compound; case; method; remark; result
amorphous InGaZnO4 cooled from the melt at 3 K/ps; O atom (bonded to 1 In and 3 Zn at 1.89 to 2.47 Å), defect-free, quenched sample 3; HSE06 on r2SCAN geometries; "such values missed their lab check; a learned potential made the glass"; quadrupole coupling C_Q of ¹⁷O 2.65 MHz
dehydrated amorphous SiO2 surface exposing strained silicon atoms and bearing 1.4 free OH groups per square nanometer; "N atom (in H6NSi2; bonded to 2 Si, and to Si of the surface) of reacted trisilylamine (split into H6NSi2 (on Si) and SiH3 (on O)), coverage 0.69 per nm²"; r2SCAN+rVV10; "one small patch, and a learned potential made the glass; the surface is metastable, as it has a lower form; other products may be lower"; "bond length N-Si 1.74 Å; bond length N-Si (to the surface) 1.70 Å; height above the adsorbate-free surface's top heavy atom 0.6 Å"